Formula & Symmetry & System & Method & Result \\
\hline
CuAu-ordered Ga2AsP & P-4m2 & interstitial Zn & the study of a defect in DD-RSH-CAM (with r2SCAN's lattice and size correction) & DD-RSH-CAM donor transition level below the conduction band minimum 0.46 eV; min(ET − EV, EC − ET) for the deepest defect level in DD-RSH-CAM 0.65 eV \\
CuMg2Li2 & R-3m, No. 166 & - & r²SCAN & average volume per atom 17.3 A^3/atom \\
Bi2Sn3Se6 & R-3m & (0001) surface & r2SCAN+rVV10 & specific surface energy 0.15 J/m^2 \\
BeCd3Te4 & I-42m, No. 121 & (103) facet & r2SCAN+rVV10 & specific surface energy 0.55 J/m^2 \\
Sn2AgSb3 & Immm, No. 71 & - & r²SCAN & formation energy 0.09 eV/atom \\
Heusler InAu2Sc & - & (111) facet & r²SCAN & E_vac − EF 4.48 eV \\
Ba15CaTe8O40 & P1 & - & r2SCANh & calculated Eg (with SOC) 4.28 eV; mass density 6.25 g/cm^3; ΔE vs. competing phases 60 meV atom⁻¹ \\
Zr3Hf4C4N4 & C2/m, No. 12 & spin-unpolarized & r²SCAN & mass density 9.38 g/cm^3; cohesion energy 7.36 eV/atom; electronic density of states at the Fermi level N(EF) 0.312 per eV per atom \\
CdCu2GeTe2Se2 & Fmm2, No. 42 & (001) facet & r2SCAN+rVV10 & specific surface energy 0.45 J/m^2 \\
ordered BeGe0.5Si0.5As2 & I-4, No. 82 & - & r²SCAN & total magnetic moment per atom 0.00 Bohr magnetons per atom \\
Al5As3Se3 & Pmm2 & (132) surface & r²SCAN & specific surface energy 0.73 J/m^2 \\
Ti4BeN2 & Cmcm & (131) surface & r²SCAN & specific surface energy 2.42 J/m^2 \\
Cu2HgGeTeSe3 & Cm & (20-1) surface & r2SCAN+rVV10 & specific surface energy 0.53 J/m^2 \\
Sr3Si2 & P43212, No. 96 & - & HSE & calculated min. direct gap 0.87 eV; calculated Eg (with SOC) 0.77 eV \\
La2ZrN & Immm & - & r2SCAN+rVV10 & mass density 6.17 g/cm^3; ΔE vs. competing phases 196 meV atom⁻¹; cohesion energy 5.63 eV/atom; electronic density of states at the Fermi level N(EF) 0.78 per eV per atom \\
CoAs & Pnma & - & r²SCAN & shear modulus of elasticity 86 GPa; elastic modulus 219 GPa \\
CrAlO3 & P21/m, No. 11 & - & r²SCAN & total magnetic moment per atom 0.00 Bohr magnetons per atom \\
Cu2GeO3 & Cc, No. 9 & - & B3LYP & calculated min. direct gap 2.04 eV; mass density 5.10 g/cm^3; ΔE vs. competing phases 116 meV atom⁻¹ \\
CsSbTe2 & R-3m, No. 166 & - & G0W0 with spin-orbit coupling & calculated electronic band gap 1.12 eV \\
ScS2H & Cmc21, No. 36 & - & vdW-DF3-opt2 & total magnetic moment per atom 0.00 Bohr magnetons per atom \\
lithium zinc thiophosphate (LiZnPS4) & I-4, No. 82 & - & an optimally tuned hybrid (PBE-based) & tuned short-range exact-exchange admixture 32.8 %; Wannier spread Ω of the orbital used for tuning 1.88 Å² \\
pyrochlore yttrium zirconate & - & - & r²SCAN & average volume per atom 13.1 A^3/atom \\
Ga2AuGd & Cmcm, No. 63 & - & r²SCAN & shear modulus of elasticity 48 GPa; elastic modulus 124 GPa \\
SnIn2Se & I-42d, No. 122 & - & HSE06+D3 & total magnetic moment per atom 0.00 Bohr magnetons per atom \\